Calculated properties

r2SCAN+U run on CrPuO6 [P4_2/m] (remark: the magnetic order is undecided) finished: net magnetic moment μ = 0.2 Bohr magnetons per atom
r2SCAN run on BaNb4O6 [P4/mmm] finished: G-modulus = 121 GPa, Young's modulus = 302 GPa
r2SCAN+U run on cobalt trifluoride (CoF3) [P-1] finished: formation enthalpy = -2.1 eV/atom; vs lab value: CoF3 (R-3c): formation enthalpy = -790 kJ/mol (298 K)
PBE run on VCoAs [Pnma] finished: volume = 13 Å3/atom
HSE06 run on LiAs5O12 [P-31m] finished: calculated band gap = 4.0 eV
HSE06+D3 run on YTiO2N [P2_12_12_1] finished: net magnetic moment μ = 0.0 Bohr magnetons per atom
r2SCAN+rVV10 run on strontium hydroxide (Sr(OH)2) [P6_3mc] finished: volume = 11 Å3/atom
HSEsol run on RbK2Cu3P2 [R-3m] finished: calculated direct band gap = 2.01 eV, density ρ = 3.70 g/cm3, E_compound − E_competing phases = -14 meV/atom
r2SCAN+D4 run on (C3NSCl3)2(Cl2) [P-1] finished: density ρ = 2.04 g/cm3
r2SCAN run on Ti3VFe5Al [R-3m] finished: volume = 12 Å3/atom
HSE06 run on Pb3HgBr6 [P-3m1] finished: calculated band gap = 1.2 eV
r2SCAN run on KNb(CN)3 [P-6m2] finished: volume = 17 Å3/atom
r2SCAN run on TlMnIO6 [P312] finished: volume = 15 Å3/atom
r2SCAN run on GaOs2O6 [P21/c] (remark: the magnetic order is undecided) finished: site magnetic moment (max.) = 0.39 μB, μ_0M_s = 0.00 T, absolute spin polarisation at the Fermi level = 0.0 %, E(lowest non-FM order) − E(FM) = -3.3 meV per magnetic atom
r2SCAN+U run on AgCrF3 [C2/c] finished: site magnetic moment (max.) = 3.08 μB, μ_0M_s = 0.00 T, E(lowest non-FM order) − E(FM) = -11 meV per magnetic atom
HSE06 run on Na2H2F3(HF2) [Amm2] finished: net magnetic moment μ = 0.0 Bohr magnetons per atom